Calculated properties

Task: estimate the r²SCAN+rVV10 result for BaSrZnS3 [Pnma].
Answer: magnitude of the Sr quadrupole coupling constant 27.4 MHz, highest Sr NQR frequency 4.37 MHz, zz component of the Zn electric-field-gradient tensor in its principal axis system -3.55 ×10²¹ V/m², η_Q(Zn) 0.01, magnitude of the Zn quadrupole coupling constant 10.5 MHz and highest Zn NQR frequency 3.14 MHz

Q: What does r2SCAN give for YNi3ZnB [P6/mmm]?
A: The magnitude of the B quadrupole coupling constant is 0.230 MHz and the highest B NQR frequency is 0.115 MHz.